DFT results

A15 Nb3Pb (Pm-3n) by WC => mean density of states in a window of roughly ±0.4 eV centred on EF 1.212 states/eV per atom
Sr2PdPt3 (R-3m) by AM05 => theoretical band-gap energy 0.0 eV
CuScAsCl (R3m), 2D slab, 1-layer slab by LDA => formation enthalpy -0.7 eV atom⁻¹
Ta2W2Mo (Cm), (010) surface, 9.0-Å-thick slab by PBEsol => surface energy σ 3.2 J/m²
La3Y3TaNbO14 (P1) by SevenNet-0 (machine-learned potential) => incompressibility 106 GPa
GeSiCSn (R3m) by PET-OMAD-S (machine-learned potential) => volume 18 Å³/atom
ordered Mg0.2Zn0.8O (Imm2), neutral Zn vacancy (V_{Zn}) (site 2 of 2), 30 atoms per supercell, pure elements as reference by PBEsol => formation energy 5.6 eV
ordered W0.5Mo0.5Te2 (P-6m2), neutral Te vacancy (V_{Te}) (next to 3 Mo), 24 atoms per supercell, pure elements as reference by optB88-vdW (remark: doubtful: it includes the strain energy of another functional's geometry) => formation energy 2.5 eV